At the PW91 level, body-centered cubic elemental tantalum shows a DOS within ~0.4 eV of E_F of 1.324 states/eV per atom. In the lab, Ni2MnGa (L2_1, Fm-3m) shows an ordered moment of 3.86 μB (for Mn). According to PBE, Ni2MnGa (space group I4/mmm) has a DOS within ~0.2 eV of E_F of 0.459 states/eV per atom, an average electron speed at the Fermi level of 4.612 10⁵ m/s, a near-E_F spin polarization of 5.42 % and a largest local spin magnetic moment μ_spin of 3.219 Bohr magnetons. According to r2SCAN+D3(BJ)-ATM, the Ga2AlSb3(1 1 0) surface (space group C2221) (11.6 Å slab) (remark: doubtful: it includes the strain energy of another functional's geometry) has an E_surf of 1.07 J m⁻². At the PET-MAD-S 1.6 (machine-learned potential) level, a neutral carbon-on-nitrogen antisite in Hf2CN (space group R-3m) (relative to the pure elements, supercell of 28 atoms) shows a formation enthalpy of 1.60 eV. At the PBEsol level, nitrogen incorporated on the oxygen sublattice in cubic perovskite BaMoO3 (space group Pm-3m) (doped with 8.33% nitrogen) shows a DOS within ~0.4 eV of E_F of 0.335 states/eV per atom. According to PBE, the Mn3Ge(1 1 1) surface (space group Pm-3m) (8.3 Å slab) (remark: doubtful: it includes the strain energy of another functional's geometry) has an E_surf of 1.91 J m⁻². At the PBE+D4 level, ordered Ga0.2Al0.8P (space group R3m) shows a calculated smallest direct gap of 2.103 eV. According to PBE+D3(BJ), chlorine incorporated on the sulfur sublattice in 2H-tantalum disulphide (doped with 6.25% chlorine) has an a-axis lattice constant of 3.300 Å, a cell parameter along the c axis of 11.84 Å, an average distance from the impurity site to the 3 nearest atoms of 2.568 Å and a change in average atomic volume of 0.729 %. According to PET-OMat-S (machine-learned potential), SrHfRu2Ge2 (space group Pmn21) has a softest optical mode frequency at q = 0 (negative if unstable) of 54.91 cm^-1. According to PBEsol, nickel incorporated on the silver sublattice (site 1 of 2) in disilver oxide (Ag2O) (space group Cmme) (+1.6% biaxial strain in the (110) plane, 1/16 doping) has a ΔE_sub of 0.03 eV. At the PET-OMat-S (machine-learned potential) level, CaV2As2 (space group P-3m1) shows a mean atomic volume of 19.7 Å^3/atom. At the LDA level, ScTaO4 (space group I-4m2) (remark: doubtful: it includes the strain energy of another functional's geometry) shows a ΔH_f of -3.55 eV per atom. At the HSEsol level, the ordered Ge0.5Si0.5O2(0 0 1) surface (space group P21/c) (9.4 Å slab) shows a calculated smallest direct gap of 4.467 eV. At the HSE06 level, a freestanding sheet of vanadium trichloride (VCl3) shows an EA of 5.05 eV. According to r2SCAN+rVV10, bismuth incorporated on the tin sublattice (next to 2 S and 4 Se) in a sheet of Sn2GeSSe5 (site fraction 1/6) (remark: doubtful) has a WF of 6.19 eV. According to PBE, a freestanding sheet of ordered W0.5Mo0.5S2 (space group Pmmn) (2 layers thick) has an EA of 3.99 eV.